Calculated properties

Formula & Space group & Method & Electron effective mass [electron masses] \\
\hline
monoclinic CuCrTiS4 & Cm, #8 & r²SCAN & 0.79 \\